tetragonal Zr2Au (No. 139) | r2SCAN | K_0: 128 GPa
orthorhombic SbAsSe3 (No. 62) | HSE06+D3 | average volume per atom: 24 Å³/atom
orthorhombic bismuth chromite | r2SCAN+U with the gap of HSE06, with independent particles | imaginary part of the film's refractive index at 193 nm: 1.81 | optical constant n of the film at a wavelength of 193 nm: 2.96
orthorhombic Sc3Co3Al (No. 63) | r2SCAN | average volume per atom: 16 Å³/atom
rhombohedral CdAl4As4S (No. 160) | HSE06 | computed lowest direct bandgap: 2.38 eV
grattarolaite (Fe3O3(PO4)) | r2SCAN | formation energy: -1.9 eV/atom
ZnAl2GeN4 (Pmn21) | r2SCAN+rVV10 | direction-averaged CLTE at 300 K (full QHA with r2SCAN): 3.8 ppm/°C | proportion of the positive part of the thermal expansion coefficient α at 300 K cancelled by phonons with Grüneisen parameter γ < 0, from the r2SCAN functional: 0.00 % | lowest linear thermal expansion coefficient in any direction at 300 K (r2SCAN): 3.2 ppm/°C | maximum coefficient of linear thermal expansion in any direction at 300 K (r2SCAN): 4.5 ppm/°C | lowest axial thermal expansivity at 300 K from DFT using r2SCAN with dispersion: 3.2 ppm/°C
hexagonal CuSb(11-21) (No. 194) | r2SCAN | γ_surf: 0.6 J m⁻²